* cubic elemental tantalum (Ta) (Im-3m, cubic), suspended (100)-oriented film, 1.82 nm in thickness,, 11 ML, T = 300 K, I ∥ [011]: PBEsol + non-self-consistent spin-orbit coupling on rescaled r2SCAN geometries (remark: not checked against measurements) ballistic Landauer conductance per width 26.9 G₀/nm, Sharvin conductance per unit area 1.16 ×10¹⁵ S/m², ballistic conductance per unit area relative to bulk 0.641, bulk-normalized conductivity (CRTA, same τ as bulk) 0.514
* tetragonal copper dialuminide (CuAl2) (I4/mcm, tetragonal), suspended (110)-oriented film, 1.41 nm in thickness,, 13 atomic layers, symmetric Al termination, as-cut d_12 = 1.35 Å to the subsurface Al layer, T = 300 K, I ∥ [001]: RPBE on rescaled r2SCAN geometries (remark: not checked against measurements) ballistic-limit G/W (chemical potential shift Δμ = -0.2 eV) 13.9 G₀/nm, ballistic-limit G/W (chemical potential shift Δμ = -0.1 eV) 13.2 G₀/nm, ballistic-limit G/W (chemical potential shift Δμ = +0.1 eV) 14.5 G₀/nm, ballistic-limit G/W (chemical potential shift Δμ = +0.2 eV) 14.4 G₀/nm
* cubic copper (Cu) (Fm-3m, cubic), suspended (111)-oriented film, 0.62 nm in thickness,, slab of 3 atomic layers, ordered O adlayer (9 atoms/nm²) on the top surface, 300 K, transport along [10-1]: PBEsol on rescaled r2SCAN geometries (remark: not checked against measurements; functionals differ widely on its moments) ballistic Landauer conductance per width 6.19 G₀/nm, Sharvin conductance per unit area 0.777 ×10¹⁵ S/m², ballistic conductance per unit area relative to bulk 0.656, bulk-normalized conductivity (CRTA, same τ as bulk) 0.305, G_bal/G_bal,clean along the same crystal direction 0.589
* cubic elemental rhodium (Rh) (Fm-3m, cubic), suspended (100)-oriented film, 0.38 nm in thickness,, 2 ML, T = 300 K, I ∥ [011]: r2SCAN meta-GGA (remark: not checked against measurements; magnetic here, unlike the bulk, perhaps spuriously; functionals differ widely on its moments) ballistic-limit G/W (chemical potential shift Δμ = -0.2 eV) 9.23 G₀/nm, ballistic-limit G/W (chemical potential shift Δμ = -0.1 eV) 9.08 G₀/nm, ballistic-limit G/W (chemical potential shift Δμ = +0.1 eV) 10.3 G₀/nm, ballistic-limit G/W (chemical potential shift Δμ = +0.2 eV) 10.6 G₀/nm
* cubic ruthenium monoaluminide (RuAl) (Pm-3m, cubic), suspended (110)-oriented film, 1.48 nm in thickness,, 7 ML, T = 300 K, I ∥ [1-10]: PBEsol + non-self-consistent spin-orbit coupling on rescaled r2SCAN geometries (remark: not checked against measurements; functionals differ widely on its moments) ballistic-limit G/W (chemical potential shift Δμ = -0.2 eV) 17.9 G₀/nm, ballistic-limit G/W (chemical potential shift Δμ = -0.1 eV) 16.6 G₀/nm, ballistic-limit G/W (chemical potential shift Δμ = +0.1 eV) 14.8 G₀/nm, ballistic-limit G/W (chemical potential shift Δμ = +0.2 eV) 13.7 G₀/nm
* cubic rhodium aluminide (RhAl) (Pm-3m, cubic), suspended (110)-oriented film, 0.42 nm in thickness,, 2 ML, T = 300 K, I ∥ [1-10]: PBEsol + non-self-consistent spin-orbit coupling on rescaled r2SCAN geometries (remark: not checked against measurements) ballistic-limit G/W (chemical potential shift Δμ = -0.2 eV) 5.04 G₀/nm, ballistic-limit G/W (chemical potential shift Δμ = -0.1 eV) 5.26 G₀/nm, ballistic-limit G/W (chemical potential shift Δμ = +0.1 eV) 5.78 G₀/nm, ballistic-limit G/W (chemical potential shift Δμ = +0.2 eV) 6.51 G₀/nm
* hexagonal dipalladium silicide (Pd2Si) (P-62m, hexagonal), suspended (10-10)-oriented film, 1.12 nm in thickness,, slab of 14 atomic planes cleaved to leave Pd 0.34 Å above the underlying Si plane on each face, conduction along [0001] at 300 K: r2SCAN meta-GGA (remark: not checked against measurements) ballistic-limit G/W (chemical potential shift Δμ = -0.2 eV) 5.41 G₀/nm, ballistic-limit G/W (chemical potential shift Δμ = -0.1 eV) 4.46 G₀/nm, ballistic-limit G/W (chemical potential shift Δμ = +0.1 eV) 5.88 G₀/nm, ballistic-limit G/W (chemical potential shift Δμ = +0.2 eV) 5.71 G₀/nm
* cubic gold (Au) (Fm-3m, cubic), suspended (110)-oriented film, 0.44 nm in thickness,, 3 ML, T = 300 K, I ∥ [1-10]: PBEsol on rescaled r2SCAN geometries (remark: not checked against measurements) ballistic-limit G/W (chemical potential shift Δμ = -0.2 eV) 5.58 G₀/nm, ballistic-limit G/W (chemical potential shift Δμ = -0.1 eV) 5.68 G₀/nm, ballistic-limit G/W (chemical potential shift Δμ = +0.1 eV) 5.86 G₀/nm, ballistic-limit G/W (chemical potential shift Δμ = +0.2 eV) 5.95 G₀/nm
* orthorhombic nickel monosilicide (NiSi) (Pnma, orthorhombic), suspended (100)-oriented film, 1.79 nm in thickness,, slab of 28 atomic planes cleaved to leave Si 0.87 Å above the underlying Ni plane on each face, conduction along [010] at 300 K: PBEsol on rescaled r2SCAN geometries (remark: not checked against measurements) ballistic-limit G/W (chemical potential shift Δμ = -0.2 eV) 12.8 G₀/nm, ballistic-limit G/W (chemical potential shift Δμ = -0.1 eV) 13.2 G₀/nm, ballistic-limit G/W (chemical potential shift Δμ = +0.1 eV) 11.7 G₀/nm, ballistic-limit G/W (chemical potential shift Δμ = +0.2 eV) 10.7 G₀/nm
* cubic nickel monoaluminide (NiAl) (Pm-3m, cubic), suspended (111)-oriented film, 0.74 nm in thickness,, 9 atomic planes, Al termination on each side, ordered Cl adsorption on the top surface at 7.1 atoms nm⁻², [10-1] transport at 300 K: r2SCAN meta-GGA (remark: not checked against measurements) ballistic Landauer conductance per width 8.23 G₀/nm, Sharvin conductance per unit area 0.858 ×10¹⁵ S/m², ballistic conductance per unit area relative to bulk 0.834, bulk-normalized conductivity (CRTA, same τ as bulk) 0.776, G_bal/G_bal,clean along the same crystal direction 0.893
* tetragonal tantalum monophosphide (TaP) (I4_1md, tetragonal), suspended (112)-oriented film, 1.09 nm in thickness,, [11-1] transport at 300 K, 10 atomic planes, top and bottom surfaces differ, upper one terminated by Ta: r2SCAN meta-GGA (remark: not checked against measurements; magnetic here, unlike the bulk, perhaps spuriously; functionals differ widely on its moments) ballistic-limit G/W (chemical potential shift Δμ = -0.2 eV) 1.75 G₀/nm, ballistic-limit G/W (chemical potential shift Δμ = -0.1 eV) 2.50 G₀/nm, ballistic-limit G/W (chemical potential shift Δμ = +0.1 eV) 3.25 G₀/nm, ballistic-limit G/W (chemical potential shift Δμ = +0.2 eV) 2.82 G₀/nm
* Ir (Fm-3m), free-standing 3.08 nm thick (100) film, 16 atomic layers, 300 K, current along [001]: r2SCAN meta-GGA (remark: not checked against measurements) ballistic-limit G/W (chemical potential shift Δμ = -0.2 eV) 66.3 G₀/nm, ballistic-limit G/W (chemical potential shift Δμ = -0.1 eV) 67.5 G₀/nm, ballistic-limit G/W (chemical potential shift Δμ = +0.1 eV) 69.8 G₀/nm, ballistic-limit G/W (chemical potential shift Δμ = +0.2 eV) 69.6 G₀/nm
* MoP (P-6m2), free-standing 0.49 nm thick (11-20) film, 3 atomic layers, 300 K, current along [1-100]: PBEsol on rescaled r2SCAN geometries (remark: not checked against measurements) ballistic-limit G/W (chemical potential shift Δμ = -0.2 eV) 2.44 G₀/nm, ballistic-limit G/W (chemical potential shift Δμ = -0.1 eV) 2.03 G₀/nm, ballistic-limit G/W (chemical potential shift Δμ = +0.1 eV) 2.58 G₀/nm, ballistic-limit G/W (chemical potential shift Δμ = +0.2 eV) 2.16 G₀/nm
* hexagonal elemental ruthenium (Ru) (P6_3/mmc, hexagonal), suspended (10-10)-oriented film, 0.94 nm in thickness,, 8 atomic layers thick, both Ru surface layers 0.78 Å above the subsurface layer as cut, current in the [1-210] direction at 300 K: PBEsol + non-self-consistent spin-orbit coupling on rescaled r2SCAN geometries (remark: not checked against measurements; functionals differ widely on its moments) ballistic-limit G/W (chemical potential shift Δμ = -0.2 eV) 15.8 G₀/nm, ballistic-limit G/W (chemical potential shift Δμ = -0.1 eV) 15.6 G₀/nm, ballistic-limit G/W (chemical potential shift Δμ = +0.1 eV) 18.0 G₀/nm, ballistic-limit G/W (chemical potential shift Δμ = +0.2 eV) 18.7 G₀/nm
* cubic cobalt monoaluminide (CoAl) (Pm-3m, cubic), suspended (110)-oriented film, 1.4 nm in thickness,, 7 ML, T = 300 K, I ∥ [001]: RPBE on rescaled PBEsol geometries (remark: not checked against measurements) ballistic Landauer conductance per width 11.0 G₀/nm, Sharvin conductance per unit area 0.597 ×10¹⁵ S/m², ballistic conductance per unit area relative to bulk 1.28, bulk-normalized conductivity (CRTA, same τ as bulk) 0.926
* cubic cobalt monosilicide (CoSi) (P2_13, cubic), suspended (100)-oriented film, 1.1 nm in thickness,, at 300 K, transport along the better-conducting in-plane <100> axis, 20 atomic layers thick, two Co/Si surfaces each cut 1.32 Å above the adjacent Co/Si layer: RPBE on rescaled r2SCAN geometries (remark: not checked against measurements; functionals differ widely on its moments) ballistic-limit G/W (chemical potential shift Δμ = -0.2 eV) 4.21 G₀/nm, ballistic-limit G/W (chemical potential shift Δμ = -0.1 eV) 3.79 G₀/nm, ballistic-limit G/W (chemical potential shift Δμ = +0.1 eV) 2.94 G₀/nm, ballistic-limit G/W (chemical potential shift Δμ = +0.2 eV) 2.82 G₀/nm
* Ni2Si (Pnma), free-standing 0.18 nm thick (010) film, 1 atomic layer, 300 K, current along [100]: r2SCAN meta-GGA (remark: not checked against measurements; magnetic here, unlike the bulk, perhaps spuriously) ballistic Landauer conductance per width 2.82 G₀/nm, Sharvin conductance per unit area 1.18 ×10¹⁵ S/m², ballistic conductance per unit area relative to bulk 1.74, bulk-normalized conductivity (CRTA, same τ as bulk) 2.75, ratio of majority-spin to total ballistic conductance 64 %
* hexagonal vanadium disilicide (VSi2) (P6_222, hexagonal), suspended (0001)-oriented film, 0.63 nm in thickness,, 3 ML, T = 300 K, I ∥ [10-10]: r2SCAN meta-GGA (remark: not checked against measurements; magnetic here, unlike the bulk, perhaps spuriously) ballistic Landauer conductance per width 2.30 G₀/nm, Sharvin conductance per unit area 0.281 ×10¹⁵ S/m², ballistic conductance per unit area relative to bulk 0.700, bulk-normalized conductivity (CRTA, same τ as bulk) 1.06, ratio of majority-spin to total ballistic conductance 36 %
* cubic columbium (Nb) (Im-3m, cubic), suspended (111)-oriented film, 1.15 nm in thickness,, 12 ML, T = 300 K, I ∥ [10-1]: RPBE on rescaled r2SCAN geometries (remark: not checked against measurements; functionals differ widely on its moments) ballistic-limit G/W (chemical potential shift Δμ = -0.2 eV) 11.9 G₀/nm, ballistic-limit G/W (chemical potential shift Δμ = -0.1 eV) 7.18 G₀/nm, ballistic-limit G/W (chemical potential shift Δμ = +0.1 eV) 7.42 G₀/nm, ballistic-limit G/W (chemical potential shift Δμ = +0.2 eV) 8.27 G₀/nm
* cubic molybdenum (Mo) (Im-3m, cubic), suspended (100)-oriented film, 1.73 nm in thickness,, 11 ML, T = 300 K, I ∥ [011]: PBEsol on rescaled r2SCAN geometries (remark: not checked against measurements) ballistic-limit G/W (chemical potential shift Δμ = -0.2 eV) 17.8 G₀/nm, ballistic-limit G/W (chemical potential shift Δμ = -0.1 eV) 18.6 G₀/nm, ballistic-limit G/W (chemical potential shift Δμ = +0.1 eV) 20.1 G₀/nm, ballistic-limit G/W (chemical potential shift Δμ = +0.2 eV) 21.5 G₀/nm
* cubic titanium(III) nitride (TiN) (Fm-3m, cubic), suspended (110)-oriented film, 1.2 nm in thickness,, 8 ML, T = 300 K, I ∥ [1-10]: r2SCAN meta-GGA (remark: not checked against measurements) ballistic Landauer conductance per width 11.9 G₀/nm, Sharvin conductance per unit area 0.771 ×10¹⁵ S/m², ballistic conductance per unit area relative to bulk 0.614, bulk-normalized conductivity (CRTA, same τ as bulk) 0.326
* cubic cobalt disilicide (CoSi2) (Fm-3m, cubic), suspended (100)-oriented film, 0.71 nm in thickness,, 5 atomic planes, Si termination on each side, ordered N adsorption on the top surface at 7.1 atoms nm⁻², [001] transport at 300 K: PBEsol on rescaled r2SCAN geometries (remark: not checked against measurements) ballistic-limit G/W (chemical potential shift Δμ = -0.2 eV) 5.40 G₀/nm, ballistic-limit G/W (chemical potential shift Δμ = -0.1 eV) 5.01 G₀/nm, ballistic-limit G/W (chemical potential shift Δμ = +0.1 eV) 4.88 G₀/nm, ballistic-limit G/W (chemical potential shift Δμ = +0.2 eV) 4.94 G₀/nm
* hexagonal tantalum(III) nitride (TaN) (P-6m2, hexagonal), suspended (0001)-oriented film, 1.01 nm in thickness,, 7-atomic-layer slab, Ta termination on both surfaces, 300 K, current ∥ [1-100]: r2SCAN meta-GGA (remark: not checked against measurements; magnetic here, unlike the bulk, perhaps spuriously; functionals differ widely on its moments; another spin state competes) ballistic Landauer conductance per width 6.32 G₀/nm, Sharvin conductance per unit area 0.485 ×10¹⁵ S/m², ballistic conductance per unit area relative to bulk 13.5, bulk-normalized conductivity (CRTA, same τ as bulk) 13.5, ratio of majority-spin to total ballistic conductance 19 %
* cubic cobalt metal (Co) (Fm-3m, cubic), suspended (100)-oriented film, 1.21 nm in thickness,, 7 ML, T = 300 K, I ∥ [011]: RPBE on rescaled PBEsol geometries (remark: not checked against measurements) ballistic-limit G/W (chemical potential shift Δμ = -0.2 eV) 22.2 G₀/nm, ballistic-limit G/W (chemical potential shift Δμ = -0.1 eV) 22.0 G₀/nm, ballistic-limit G/W (chemical potential shift Δμ = +0.1 eV) 21.7 G₀/nm, ballistic-limit G/W (chemical potential shift Δμ = +0.2 eV) 22.6 G₀/nm
* tetragonal moly disilicide (MoSi2) (I4/mmm, tetragonal), suspended (001)-oriented film, 0.78 nm in thickness,, 6 atomic layers thick, terminated on each side by Si 1.29 Å above the next Mo plane before relaxation, ordered top-side F adsorption at 9.7×10¹⁴ atoms/cm², [110] transport at 300 K: PBEsol on rescaled r2SCAN geometries (remark: not checked against measurements) ballistic Landauer conductance per width 5.75 G₀/nm, Sharvin conductance per unit area 0.571 ×10¹⁵ S/m², ballistic conductance per unit area relative to bulk 4.69, bulk-normalized conductivity (CRTA, same τ as bulk) 3.22
* tetragonal tungsten silicide (WSi2) (I4/mmm, tetragonal), suspended (101)-oriented film, 1.78 nm in thickness,, slab of 18 atomic planes cleaved to leave Si 0.99 Å above the underlying W plane on each face, conduction along [1-1-1] at 300 K: RPBE on rescaled r2SCAN geometries (remark: not checked against measurements) ballistic-limit G/W (chemical potential shift Δμ = -0.2 eV) 8.93 G₀/nm, ballistic-limit G/W (chemical potential shift Δμ = -0.1 eV) 8.34 G₀/nm, ballistic-limit G/W (chemical potential shift Δμ = +0.1 eV) 6.37 G₀/nm, ballistic-limit G/W (chemical potential shift Δμ = +0.2 eV) 4.87 G₀/nm
* hexagonal osmium (Os) (P6_3/mmc, hexagonal), suspended (10-10)-oriented film, 1.19 nm in thickness,, 10 atomic layers thick, both Os surface layers 0.79 Å above the subsurface layer as cut, current in the [1-210] direction at 300 K: r2SCAN meta-GGA (remark: not checked against measurements; magnetic here, unlike the bulk, perhaps spuriously; functionals differ widely on its moments) ballistic Landauer conductance per width 20.3 G₀/nm, Sharvin conductance per unit area 1.33 ×10¹⁵ S/m², ballistic conductance per unit area relative to bulk 1.13, bulk-normalized conductivity (CRTA, same τ as bulk) 0.891, ratio of majority-spin to total ballistic conductance 51 %
* TiSi2 (Fddd), free-standing 0.64 nm thick (001) film, with a the shortest axis and c the longest, 3 atomic layers, with 5.1 F atoms/nm² adsorbed in an ordered layer on the top face, 300 K, current along [100]: PBEsol on rescaled r2SCAN geometries (remark: not checked against measurements; functionals differ widely on its moments) ballistic-limit G/W (chemical potential shift Δμ = -0.2 eV) 2.91 G₀/nm, ballistic-limit G/W (chemical potential shift Δμ = -0.1 eV) 3.14 G₀/nm, ballistic-limit G/W (chemical potential shift Δμ = +0.1 eV) 4.11 G₀/nm, ballistic-limit G/W (chemical potential shift Δμ = +0.2 eV) 5.06 G₀/nm
* cubic Mo3Al (Pm-3n, cubic), suspended (111)-oriented film, 0.46 nm in thickness,, 7-atomic-layer slab, Al termination on both surfaces, 300 K, current ∥ [10-1]: PBEsol on rescaled r2SCAN geometries (remark: not checked against measurements) ballistic Landauer conductance per width 2.55 G₀/nm, Sharvin conductance per unit area 0.428 ×10¹⁵ S/m², ballistic conductance per unit area relative to bulk 0.882, bulk-normalized conductivity (CRTA, same τ as bulk) 0.319
* NbP (I41md), free-standing 0.44 nm thick (112) film, 4 atomic layers, unlike faces with the top one Nb-terminated, 300 K, current along [11-1]: RPBE on rescaled r2SCAN geometries (remark: not checked against measurements) ballistic-limit G/W (chemical potential shift Δμ = -0.2 eV) 3.55 G₀/nm, ballistic-limit G/W (chemical potential shift Δμ = -0.1 eV) 1.40 G₀/nm, ballistic-limit G/W (chemical potential shift Δμ = +0.1 eV) 1.44 G₀/nm, ballistic-limit G/W (chemical potential shift Δμ = +0.2 eV) 2.60 G₀/nm
* W (Im-3m), free-standing 1.11 nm thick (100) film, 7 atomic layers, 300 K, current along [011]: PBEsol on rescaled r2SCAN geometries (remark: not checked against measurements; the relaxation wasn't fully converged; functionals differ widely on its moments) ballistic-limit G/W (chemical potential shift Δμ = -0.2 eV) 10.6 G₀/nm, ballistic-limit G/W (chemical potential shift Δμ = -0.1 eV) 12.0 G₀/nm, ballistic-limit G/W (chemical potential shift Δμ = +0.1 eV) 14.0 G₀/nm, ballistic-limit G/W (chemical potential shift Δμ = +0.2 eV) 14.2 G₀/nm
* cubic nickel disilicide (NiSi2) (Fm-3m, cubic), suspended (111)-oriented film, 1.24 nm in thickness,, 12 atomic layers thick, terminated on each side by Si 0.78 Å above the next Ni plane before relaxation, ordered top-side H adsorption at 8×10¹⁴ atoms/cm², [1-21] transport at 300 K: PBEsol on rescaled r2SCAN geometries (remark: not checked against measurements) ballistic Landauer conductance per width 8.15 G₀/nm, Sharvin conductance per unit area 0.507 ×10¹⁵ S/m², ballistic conductance per unit area relative to bulk 0.834, bulk-normalized conductivity (CRTA, same τ as bulk) 0.795, G_bal/G_bal,clean along the same crystal direction 0.951